DFT results

Formula  Symmetry  Case  Theory  Remark  Quadrupole coupling eQVzz/h of ¹¹B [MHz]  Net spin on the atom (in its Voronoi cell) [electrons]
h-BN  P63/mmc  B on N's site next to N on B's site, at the measured lattice, charge -1, spin 1/2, about C1 symmetry, nucleus: B with 3 N at 1.46 to 1.49 Å, 4.88 Å from the atom with the most spin  r2SCAN on HSE06 geometries  this charge is never the stable one  2.99  0.036